Simulation summary

crystal & symmetry & method & calculated direct band gap [eV] \\
\hline
Sr4BaS5 & I4/mmm & LDA & 2.008 \\
Mo2S8Ti & P-3m1, #164 & LDA & 0.227 \\